DFT results

CuPd₇ (space group Fm-3m, no. 225) by DFT (r2SCAN) => bulk modulus 180 GPa
Tb4RuTe (space group Pnma) by DFT (r2SCAN) => bulk modulus 61 GPa